Calculated properties

Crystal	System	Theory	Remark	Result
3C-SiC(110)/Au3Zn interface	-	r²SCAN	-	interface energy 1.78 J/m²
P63mc CdS(11-20) on P42/mnm RuIn3(100)	-	r²SCAN+rVV10 with HSE06 band edges	-	valence offset (film less substrate) -1.80 eV; conduction offset (film less substrate) -0.16 eV
tetragonal dimolybdenum boride (211) grown on cubic strontium zirconate (100)	-	r²SCAN+rVV10	-	shortest distance across 2.14 Å; interface dipole 2.07 eV
As_Si substitutional impurity at the PtSi(001)∥Si(001) interface	areal density 0.84 × 10¹⁴ cm⁻²	r²SCAN	a nearly equal site gives another shift; the Fermi level reaches a band edge; an idealized interface; this method failed its lab check	shift of the electron barrier (doped less clean) -0.15 eV
amorphous zirconia with a crystalline Os3Re metal gate, with 4.5 O/nm² at the interface	-	r²SCAN	a learned potential made the glass; this method failed its lab check	effective work function 4.938 eV
tetragonal tribarium silicate (110) grown on monoclinic yttrium tantalate (001)	-	r²SCAN+rVV10	-	work of separation 1.77 J/m²; shortest distance across 2.14 Å; interface dipole -2.39 eV
tetragonal Ga2AsP(100) [zincblende (110)] with a cubic SiGe(110) overlayer	-	r²SCAN+rVV10 with HSE06 band edges	not checked against measurements	valence offset (film less substrate) 0.46 eV; conduction offset (film less substrate) -0.29 eV
4H-SiC with an amorphous PO2.14N0.24 overlayer	-	r²SCAN with hybrid band edges	a learned potential made the glass; this method failed a lab check: barrier for electrons	electron barrier 4.286 eV